{"compound": "Ag4SiGeS6", "space_group": "P1", "system": "-1% uniaxial strain along [100]", "method": "r2SCAN", "mean atomic volume [Å3/atom]": 22}